We ran r²SCAN on VNi2Pt5 (Pbam, #55) and found that its Bader partial charge averaged over V sites is 1.41 e, its Bader partial charge averaged over Ni sites is 0.35 e and its Bader partial charge averaged over Pt sites is -0.42 e.
When C4H14CuK2N6O8 (P2_1/c, #14) is calculated with r2SCAN+rVV10, the Bader partial charge averaged over K sites is 0.88 e, the Bader partial charge averaged over Cu sites is 1.10 e, the Bader partial charge averaged over C sites is 1.95 e, the Bader partial charge averaged over O sites is -1.29 e, the Bader partial charge averaged over N sites is -1.30 e and the Bader partial charge averaged over H sites is 0.53 e.
When CuInPoSe (I2_12_12_1, #24) is calculated with r2SCAN+rVV10, the Bader partial charge averaged over Cu sites is 0.29 e, the Bader partial charge averaged over In sites is 0.84 e, the Bader partial charge averaged over Po sites is -0.36 e and the Bader partial charge averaged over Se sites is -0.77 e.
We ran r2SCAN+U on V5W3O20 (P-1, #2) and found that its Bader partial charge averaged over V sites is 2.25 e, its Bader partial charge averaged over W sites is 3.18 e and its Bader partial charge averaged over O sites is -1.04 e.